Calculated properties

MoCrC$_2$ [P4/mmm, no. 123]; DFT (PBE); formation enthalpy: 0.11 eV per atom
ZnCaO$_2$ [P3m1, no. 156]; GW (G0W0@PBEsol); computed minimum direct band gap: 3.225 eV